DFT results

With PBEsol, we obtain for the (010) surface of CoNiCu (Imm2) (8.8 Å film) a surface energy of 2.41 J/m². With PBE, we obtain for the orthorhombic Ga$_3$Sb$_2$P (010) surface (Imm2) (6.2 Å thick film) an electron affinity of 4.55 eV. With PBE, we obtain for orthorhombic ZnPt$_3$S$_6$ (Cmmm) a density of 7.475 g/cm³, a mean distance to the nearest neighbour of 2.375 Å, a lattice constant a of 8.563 Å, a lattice constant b of 11.82 Å, a lattice constant c of 3.700 Å and a mean distance from S to its 3 nearest neighbours of 2.404 Å. Calculations on the zincblende BP (110) surface (16.1 Å thick film) with r²SCAN+rVV10 yield a surface energy of 2.33 J/m².